DFT results

3C-SiC (space group F-43m, no. 216), carbon-site vacancy, 3C polytype, charge +1, spin 1/2, about Cs symmetry, nucleus: C with 4 Si at 1.86 to 1.89 Å, 1.86 Å from the atom with the most spin, mean of 4 alike by DD-PBE0 on HSE06 geometries => ¹³C isotropic hyperfine parameter a_iso 16.0 MHz, anisotropic ¹³C HFC A_aniso (A∥ = A_iso + 2A_aniso) 3.09 MHz, net spin within the atom's Voronoi cell 0.031 electrons